Simulation summary

With r2SCAN+rVV10, we obtain for CsK2PuI6 (R3) an n-type DOS effective mass of 17 m_e, a N_c at room temperature of 1.8e+21 per cm³, an energy difference from the first conduction band to the next with the same spin of 0.00 eV, an energy separation to the opposite-spin conduction band minimum of 1.71 eV, a valence-band density-of-states effective mass of 17 m_e and a VB effective density of states at room temperature of 1.8e+21 per cm³.
With r2SCAN+rVV10, we obtain for ordered Cs0.5Rb0.5ZnSb (P-3m1) an n-type DOS effective mass of 0.96 m_e, a N_c at room temperature of 2.3e+19 per cm³, an energy offset of the second conduction band from the first of 0.10 eV, a hole mass of 0.35 m_e, a valence-band density-of-states effective mass of 0.96 m_e and a VB effective density of states at room temperature of 2.4e+19 per cm³.
Calculations on KCo2ScCl8 (C2/m) with r2SCAN+U+rVV10 yield an n-type DOS effective mass of 9.8 m_e, a N_c at room temperature of 7.7e+20 per cm³, an energy difference from the first conduction band to the next with the same spin of 0.01 eV, a hole mass of 12 m_e, a valence-band density-of-states effective mass of 10 m_e and a VB effective density of states at room temperature of 8.2e+20 per cm³.
With r²SCAN, we obtain for PbBe2(PO4)2 (P21/c) an n-type DOS effective mass of 2.7 m_e, a N_c at room temperature of 1.1e+20 per cm³, an energy offset of the second conduction band from the first of 0.03 eV, a hole mass of 8.3 m_e, a valence-band density-of-states effective mass of 14 m_e and a VB effective density of states at room temperature of 1.3e+21 per cm³.
With r2SCAN+U, we obtain for RbCaUBr6 (P-31c) an n-type DOS effective mass of 8.6 m_e, a N_c at room temperature of 6.3e+20 per cm³, an energy difference from the first conduction band to the next with the same spin of 0.00 eV, an energy separation to the opposite-spin conduction band minimum of 0.51 eV, a valence-band density-of-states effective mass of 30 m_e and a VB effective density of states at room temperature of 4.1e+21 per cm³.
With r2SCAN+rVV10, we obtain for Na2AcNpCl8 (P2/m) an n-type DOS effective mass of 6.1 m_e, a N_c at room temperature of 3.8e+20 per cm³, an energy difference from the first conduction band to the next with the same spin of 0.02 eV, an energy separation to the opposite-spin conduction band minimum of 0.80 eV, a hole mass of 9.4 m_e and a valence-band density-of-states effective mass of 5.6 m_e.
With r²SCAN, we obtain for CaWON2 (P1) an n-type DOS effective mass of 4.1 m_e, a N_c at room temperature of 2.1e+20 per cm³, an energy offset of the second conduction band from the first of 0.37 eV, a hole mass of 3.4 m_e, a valence-band density-of-states effective mass of 9.8 m_e and a VB effective density of states at room temperature of 7.7e+20 per cm³.
Calculations on YVO3 (P63cm) with r2SCAN+U yield an n-type DOS effective mass of 4.0 m_e, a N_c at room temperature of 2e+20 per cm³, an energy difference from the first conduction band to the next with the same spin of 0.03 eV, a hole mass of 11 m_e, a valence-band density-of-states effective mass of 11 m_e and a VB effective density of states at room temperature of 9.2e+20 per cm³.
With r²SCAN, we obtain for KV2O4(IO3)3 (Ima2) an n-type DOS effective mass of 3.4 m_e, a N_c at room temperature of 1.6e+20 per cm³, an energy offset of the second conduction band from the first of 0.05 eV, a hole mass of 2.3 m_e, a valence-band density-of-states effective mass of 4.5 m_e and a VB effective density of states at room temperature of 2.4e+20 per cm³.
Calculations on Cs2CuHgBr6 (I4/mmm) with r2SCAN+rVV10 yield an n-type DOS effective mass of 3.8 m_e, a N_c at room temperature of 1.8e+20 per cm³, an energy difference from the first conduction band to the next with the same spin of 1.21 eV, a hole mass of 2.5 m_e, a valence-band density-of-states effective mass of 3.7 m_e and a VB effective density of states at room temperature of 1.8e+20 per cm³.
With r2SCAN+rVV10, we obtain for Cs4La3USe8 (R-3m) an n-type DOS effective mass of 1.1 m_e, a N_c at room temperature of 2.8e+19 per cm³, an energy difference from the first conduction band to the next with the same spin of 0.00 eV, a valence-band density-of-states effective mass of 16 m_e, a VB effective density of states at room temperature of 1.7e+21 per cm³ and an energy separation to the next valence band of the same spin of 0.00 eV.
With r²SCAN, we obtain for CsZn4SbO7 (P63mc) an n-type DOS effective mass of 0.21 m_e, a N_c at room temperature of 2.3e+18 per cm³, an energy offset of the second conduction band from the first of 1.82 eV, a hole mass of 3.3 m_e, a valence-band density-of-states effective mass of 9.0 m_e and a VB effective density of states at room temperature of 6.8e+20 per cm³.